compound & system & theory & Mo 3d5/2 core-electron binding energy (CEBE) from E$_{F}$ on a scale anchored to one measured line [eV] & Mo 3d5/2 binding energy shift relative to the substrate peak [eV] & initial-state contribution to the Mo 3d5/2 core-level shift relative to the substrate peak [eV] & Mo 3d5/2 core-level shift from the substrate line (final-state part only) [eV] \\
\hline
Mo(110)-(2×1) with 0.5 ML of O in threefold hollow sites & surface Mo atom (bonded to 2 O and 10 Mo, and to O of the adsorbate; 1.1 Å below the adsorbate-free surface's top heavy atom) beside intact adsorbed MeOH, adsorbed at a surface density of 0.89 × 10¹⁴ per cm² & r2SCAN ΔSCF on r2SCAN+rVV10 geometries & 228.37 & 0.47 & 0.54 & -0.07 \\